| Compound | Case | Functional | dav(Hf–O_phosphoryl) [Å] | Average Hf–OH bond length [Å] | Average Hf–Ow bond distance [Å] | Number of hydrogen bonds donated to outer-sphere water molecules | Number of hydrogen bonds donated to the solute by outer-shell water molecules |
|---|---|---|---|---|---|---|---|
| water-solvated [Hf(HPO4)(OH)2(H2O)3] complex | pentagonal bipyramidal, singlet, ligand bound by 2 phosphoryl O, protonated at phosphoryl O; ligand, in any protonation state: phosphate | B3LYP-D4/C-PCM with 12 explicit outer waters | 2.202 | 2.052 | 2.269 | 8 | 6 |